DFT results

Crystal & Space group & Theory & Rise of the phonon-limited resistivity with temperature at 300 K [% per K] \\
\hline
HfVIr & Imma & Ziman's formula (on r2SCAN's electron-phonon coupling, with PBEsol's spin-orbit correction) & 0.371 \\
intermetallic Ca2YAu3 & Cmmm, no. 65 & Ziman's formula (on r2SCAN's electron-phonon coupling, with PBEsol's spin-orbit correction) & 0.343 \\